Simulation summary

r2SCAN meta-GGA predicts that intermetallic CsAg [No. 221] has a shear modulus of 6 GPa and a Young's modulus of 14 GPa.
HSE06 hybrid DFT gives BaLaV2O6 (barium lanthanum vanadium oxide) [No. 129] (remark: the magnetic order is undecided) a net magnetic moment of 0.00 μB per atom.
r2SCAN+rVV10 gives BiHg3SeS3Br [No. 186] (remark: without LO-TO splitting) a highest zone-center phonon frequency of 321 cm⁻¹.
HSE06 hybrid DFT predicts that Al2SeO6 [P42/mnm] has a calculated least direct gap of 3.77 eV, a density of 4.80 g/cm³ and an energy above competing phases of 58 meV/atom.